Simulation summary

When an isolated W adatom on 2 ML of pseudomorphic Pd on Ru(0001) is calculated with PBEsol (remark: not checked against measurements; the added element's arrangement is assumed), the hopping diffusion barrier in the easiest direction is 0.100 eV and the barrier for exchange with a surface atom is 0.804 eV.